According to PBEsol, orthorhombic YZnGa (Imm2, #44) (-2% strain applied along the [001] axis) has a longest Y–X distance (X = first-shell neighbor) of 3.589 angstrom and an avg. transverse strain ε_T of 0.501 %.
According to r2SCAN, X2 phase Y2SiO5 (+1% isotropic strain within the (001) plane) has a longest Y–X distance (X = first-shell neighbor) of 2.611 angstrom and a strain along the (001) plane normal of -0.598 %.
At the r2SCAN level, triclinic BaSrY2O5 (P-1, #2) (-1.5% isotropic strain within the (001) plane) shows a longest Y–X distance (X = first-shell neighbor) of 2.417 angstrom and a strain along the (001) plane normal of 1.497 %.
According to r2SCAN, alpha-Y2Si2O7 (-1% strain applied along the [001] axis) has a longest Y–X distance (X = first-shell neighbor) of 2.720 angstrom and an avg. transverse strain ε_T of 0.274 %.
According to r2SCAN, Y3Ir (Cmcm) (at 8 GPa) has a longest Y–X distance (X = first-shell neighbor) of 2.842 angstrom and a change in cell volume of -10.62 %.
At the HSE06 level, monoclinic Fr3YLu2S6 (C2/m, #12) (pressure: 1 GPa) shows a longest Y–X distance (X = first-shell neighbor) of 2.760 angstrom and a change in cell volume of -2.137 %.